First-principles data

SiC (P6$_3$mc), Sc_Si at the (4,1) SF on (0001), polytype: 4H, Zhdanov order: toward the Si face, charge: -1, reference: same defect at the bulk cubic site on the polar fault's lower-energy side by r2SCAN (VASP) (remark: not checked against measurements; uncertain by about 0.005 eV from the potential step across the fault) -> relative energy of the site with local cubic stacking 0.3 Å from the fault midplane on the cation-face side 0.218 eV, site energy at 2.2 Å from the fault center toward the anion face (cubic stacking) 0.302 eV, segregation energy in a hexagonally stacked layer 2.8 Å from the fault centre towards the cation face 0.157 eV, site energy at 4.7 Å from the fault center toward the anion face (cubic stacking) 0.089 eV, segregation energy in a hexagonally stacked layer 10.4 Å from the fault centre towards the cation face 0.257 eV